{"compound": "Co", "space_group": "Fm-3m", "system": "free-standing 1.2 nm thick (111) film, 6 ML thick", "method": "RPBE on rescaled PBEsol geometries", "remark": "not checked against measurements", "excess energy over the bulk crystal (0 K) [eV/atom]": 0.206, "excess energy per nominal surface area (0 K) [J/m²]": 1.82}
{"compound": "platinum silicide PtSi", "space_group": "Pnma", "system": "free-standing 1.19 nm thick (001) film, 16-atomic-layer slab, Si-terminated on both sides, unrelaxed spacing of 0.66 Å to the subsurface Pt layer", "method": "RPBE on rescaled r2SCAN geometries", "remark": "not checked against measurements", "excess energy over the bulk crystal (0 K) [eV/atom]": 0.203, "excess energy per nominal surface area (0 K) [J/m²]": 1.26}
{"compound": "molybdenum phosphide MoP", "space_group": "P-6m2", "system": "free-standing 1.56 nm diameter [0001] nanowire, 42-atom Mo21P21 repeat unit", "method": "PBEsol on rescaled r2SCAN geometries", "remark": "not checked against measurements", "excess energy over the bulk crystal (0 K) [eV/atom]": 0.582, "excess energy per nominal surface area (0 K) [J/m²]": 2.55}
{"compound": "RuAl", "space_group": "Pm-3m", "system": "free-standing 0.43 nm thick (111) film, 5 atomic layers, both faces Al-terminated", "method": "PBEsol on rescaled r2SCAN geometries", "remark": "not checked against measurements", "excess energy over the bulk crystal (0 K, surplus atoms referred to Al metal) [eV/atom]": 0.811, "excess energy per nominal surface area (0 K, surplus atoms referred to Al metal) [J/m²]": 2.12}
{"compound": "TiSi", "space_group": "Pnma", "system": "free-standing 0.59 nm diameter [100] nanowire, 12 atoms per repeat, as Ti6Si6", "method": "DFT-r2SCAN", "remark": "not checked against measurements; partly reconstructed from the ideal cut; magnetic here, unlike the bulk, perhaps spuriously", "excess energy over the bulk crystal (0 K) [eV/atom]": 1.368, "excess energy per nominal surface area (0 K) [J/m²]": 2.18}
{"compound": "Ag", "space_group": "Fm-3m", "system": "free-standing 1.06 nm diameter [100] nanowire, 21 atoms/cell", "method": "PBEsol on rescaled r2SCAN geometries", "remark": "not checked against measurements", "excess energy over the bulk crystal (0 K) [eV/atom]": 0.490, "excess energy per nominal surface area (0 K) [J/m²]": 1.24}
{"compound": "Ir-Al compound IrAl", "space_group": "Pm-3m", "system": "free-standing 0.45 nm thick (100) film, 3 atomic planes thick, aluminum outermost on each side", "method": "RPBE on rescaled r2SCAN geometries", "remark": "not checked against measurements", "excess energy over the bulk crystal (0 K, surplus atoms referred to Al metal) [eV/atom]": 0.513, "excess energy per nominal surface area (0 K, surplus atoms referred to Al metal) [J/m²]": 1.34}
{"compound": "Ti-Al compound TiAl", "space_group": "P4/mmm", "system": "free-standing 0.46 nm thick (111) film, orientation relative to the four-atom cell axes, thickness of 2 atomic planes", "method": "DFT-r2SCAN", "remark": "not checked against measurements; magnetic here, unlike the bulk, perhaps spuriously", "excess energy over the bulk crystal (0 K) [eV/atom]": 0.737, "excess energy per nominal surface area (0 K) [J/m²]": 1.70}